Within HSE12+SOC, orthorhombic GaAl₃V₄Zr₄ (space group #38) is found to have a calculated energy band gap of 0.00 eV.